Simulation summary

KEuP3O9 (P-6c2) was studied in r²SCAN, where its size of the Eu NMR quadrupolar coupling CQ equals 9.68 MHz, its highest zero-field quadrupole resonance frequency of the Eu nuclei equals 2.90 MHz, its Vzz(P) equals -7.68 ×10²¹ V/m² and its EFG asymmetry (P) equals 0.86.
ZrPd4Zn2Ga (P4/mmm) was studied in r²SCAN, where its size of the Pd NMR quadrupolar coupling CQ equals 104 MHz, its highest zero-field quadrupole resonance frequency of the Pd nuclei equals 31.0 MHz, its Vzz(Ga) equals 1.82 ×10²¹ V/m², its EFG asymmetry (Ga) equals 0.00, its size of the Ga NMR quadrupolar coupling CQ equals 7.54 MHz and its highest zero-field quadrupole resonance frequency of the Ga nuclei equals 3.77 MHz.
Within r²SCAN+U, NiGeO3 (R-3) is found to have a size of the Ge NMR quadrupolar coupling CQ of 10.7 MHz, a highest zero-field quadrupole resonance frequency of the Ge nuclei of 1.78 MHz, a Vzz(O) of -7.36 ×10²¹ V/m², an EFG asymmetry (O) of 0.51, a size of the O NMR quadrupolar coupling CQ of 4.56 MHz and a highest zero-field quadrupole resonance frequency of the O nuclei of 1.31 MHz.
Within r²SCAN, Li2LaNpO6 (R-3) is found to have a size of the La NMR quadrupolar coupling CQ of 91.0 MHz, a highest zero-field quadrupole resonance frequency of the La nuclei of 19.5 MHz, a Vzz(Np) of 10.2 ×10²¹ V/m², an EFG asymmetry (Np) of 0.00, a Vzz(O) of 3.17 ×10²¹ V/m² and an EFG asymmetry (O) of 0.35.